{"compound": "Tl4SeIF", "space_group": "P2_1/m, monoclinic", "method": "r²SCAN+rVV10", "average Bader volume of Tl [Å^3]": 30.0, "average Bader volume of Se [Å^3]": 33.0, "average Bader volume of I [Å^3]": 45.3, "average Bader volume of F [Å^3]": 14.3}
{"compound": "C10H10Cl2N2", "space_group": "P-1, triclinic", "method": "r²SCAN+rVV10", "average Bader volume of C [Å^3]": 9.2, "average Bader volume of H [Å^3]": 6.8, "average Bader volume of N [Å^3]": 13.9, "average Bader volume of Cl [Å^3]": 29.7}
{"compound": "Sc3Cu2In3", "space_group": "P-62m, hexagonal", "method": "r2SCAN", "average Bader volume of Sc [Å^3]": 12.0, "average Bader volume of Cu [Å^3]": 20.6, "average Bader volume of In [Å^3]": 26.8}
{"compound": "Li2TlI2Br", "space_group": "P-4m2, tetragonal", "method": "r²SCAN+rVV10", "average Bader volume of Li [Å^3]": 4.0, "average Bader volume of Tl [Å^3]": 31.9, "average Bader volume of I [Å^3]": 49.7, "average Bader volume of Br [Å^3]": 46.6}
{"compound": "Na3Li2RuO6", "space_group": "C2/m, monoclinic", "method": "r2SCAN", "average Bader volume of Na [Å^3]": 7.5, "average Bader volume of Li [Å^3]": 3.0, "average Bader volume of Ru [Å^3]": 8.9, "average Bader volume of O [Å^3]": 14.2}
{"compound": "Cs3Ag2MnCl8", "space_group": "P-3m1, trigonal", "method": "r²SCAN+U+rVV10", "average Bader volume of Cs [Å^3]": 37.9, "average Bader volume of Ag [Å^3]": 23.6, "average Bader volume of Mn [Å^3]": 10.2, "average Bader volume of Cl [Å^3]": 31.9}
{"compound": "La5AgTe8", "space_group": "I-4", "method": "r²SCAN+rVV10", "average Bader volume of Ag [Å^3]": 22.4, "average Bader volume of La [Å^3]": 22.9, "average Bader volume of Te [Å^3]": 38.6}
{"compound": "ScNiP", "space_group": "Pnma", "method": "r2SCAN", "average Bader volume of Sc [Å^3]": 10.1, "average Bader volume of Ni [Å^3]": 12.6, "average Bader volume of P [Å^3]": 18.8}
{"compound": "CsCuSe4", "space_group": "P2_12_12_1, orthorhombic", "method": "r²SCAN+rVV10", "average Bader volume of Cs [Å^3]": 36.5, "average Bader volume of Cu [Å^3]": 14.9, "average Bader volume of Se [Å^3]": 30.1}
{"compound": "Ni4Pt5", "space_group": "C2/m, monoclinic", "method": "r2SCAN", "average Bader volume of Ni [Å^3]": 10.1, "average Bader volume of Pt [Å^3]": 16.1}
{"compound": "CrPtZn2", "space_group": "Fm-3m, cubic", "method": "r2SCAN", "average Bader volume of Cr [Å^3]": 11.5, "average Bader volume of Pt [Å^3]": 21.3, "average Bader volume of Zn [Å^3]": 11.9}
{"compound": "CaW2O6", "space_group": "C2/m, monoclinic", "method": "r²SCAN+U", "average Bader volume of Ca [Å^3]": 12.5, "average Bader volume of W [Å^3]": 10.0, "average Bader volume of O [Å^3]": 14.5}
{"compound": "Mo3S3I", "space_group": "R-3, rhombohedral", "method": "r2SCAN", "average Bader volume of Mo [Å^3]": 13.5, "average Bader volume of S [Å^3]": 23.5, "average Bader volume of I [Å^3]": 35.1}
{"compound": "TiPtZn", "space_group": "P-62m, hexagonal", "method": "r2SCAN", "average Bader volume of Ti [Å^3]": 10.2, "average Bader volume of Pt [Å^3]": 21.6, "average Bader volume of Zn [Å^3]": 13.2}
{"compound": "magnesium hydroxyfluoride", "space_group": "Pnma, orthorhombic", "method": "r2SCAN", "average Bader volume of Mg [Å^3]": 4.6, "average Bader volume of O [Å^3]": 15.1, "average Bader volume of H [Å^3]": 2.0, "average Bader volume of F [Å^3]": 14.3}
{"compound": "Ni14GeAs", "space_group": "P4/mmm", "method": "r2SCAN", "average Bader volume of Ni [Å^3]": 10.5, "average Bader volume of Ge [Å^3]": 12.5, "average Bader volume of As [Å^3]": 13.8}
{"compound": "CuTa2S6", "space_group": "C2/m", "method": "r²SCAN+rVV10", "average Bader volume of Cu [Å^3]": 12.6, "average Bader volume of Ta [Å^3]": 11.8, "average Bader volume of S [Å^3]": 23.1}
{"compound": "ordered CaTa0.5Nb0.5N2", "space_group": "P2/m, monoclinic", "method": "r2SCAN", "average Bader volume of Ca [Å^3]": 11.1, "average Bader volume of Ta [Å^3]": 10.7, "average Bader volume of Nb [Å^3]": 11.1, "average Bader volume of N [Å^3]": 13.1}
{"compound": "double perovskite Ba2YReO6", "method": "r2SCAN", "average Bader volume of Ba [Å^3]": 22.7, "average Bader volume of Y [Å^3]": 11.8, "average Bader volume of Re [Å^3]": 10.0, "average Bader volume of O [Å^3]": 13.4}
{"compound": "LiGa2NbO6", "space_group": "C2/c, monoclinic", "method": "r2SCAN", "average Bader volume of Li [Å^3]": 3.1, "average Bader volume of Ga [Å^3]": 8.6, "average Bader volume of Nb [Å^3]": 9.0, "average Bader volume of O [Å^3]": 13.9}
{"compound": "USnTe4", "space_group": "Cmc21", "method": "r²SCAN+rVV10", "average Bader volume of U [Å^3]": 22.0, "average Bader volume of Sn [Å^3]": 26.6, "average Bader volume of Te [Å^3]": 36.9}
{"compound": "Li4ScSbO6", "space_group": "C2", "method": "r2SCAN", "average Bader volume of Li [Å^3]": 3.1, "average Bader volume of Sc [Å^3]": 8.1, "average Bader volume of Sb [Å^3]": 8.8, "average Bader volume of O [Å^3]": 14.6}
{"compound": "LiMnO4", "space_group": "Cmcm", "method": "r2SCAN", "average Bader volume of Li [Å^3]": 3.1, "average Bader volume of Mn [Å^3]": 7.0, "average Bader volume of O [Å^3]": 15.3}
{"compound": "Y4Ag2AuAl", "space_group": "R-3m, rhombohedral", "method": "r2SCAN", "average Bader volume of Y [Å^3]": 16.9, "average Bader volume of Ag [Å^3]": 29.0, "average Bader volume of Au [Å^3]": 33.9, "average Bader volume of Al [Å^3]": 29.7}